First-principles data

Co (Fd-3m) by DFT-PBEsol → magnetic moment per atom 1.71 μB per atom; vs measured: Co (P63/mmc): saturation moment per atom = 1.72 μB (bulk)
WRe2S6, sheet by DFT-PBEsol (remark: doubtful: the smearing may have much effect on the result) → magnetic moment per atom 0.00 μB per atom
TiVO4 (Pmn21), (010) surface, 3.7 Å film by DFT-PBE → magnetic moment per atom 0.15 μB per atom
CoPd (R-3m), (11-20) surface, 8.0 Å film by WC → magnetic moment per atom 1.14 μB per atom
chromium silicide Cr3Si (Fm-3m), (110) surface, film 4.0 angstroms in thickness by DFT-PBEsol (remark: doubtful) → magnetic moment per atom 0.48 μB per atom
L12 PtNi3(111) surface (Pm-3m), film 10.6 angstroms in thickness by PW91 → magnetic moment per atom 0.66 μB per atom
Rh-Co compound RhCo, (001)-oriented film, ~8 Å thick ({10-11} of the parent hexagonal lattice), outermost Co replaced by Ru by DFT-PBEsol → magnetic moment per atom 0.41 μB per atom
Ir-Mn compound IrMn (P4/mmm), (110) surface, film 9.2 angstroms in thickness by DFT-PBEsol (remark: doubtful) → magnetic moment per atom 1.06 μB per atom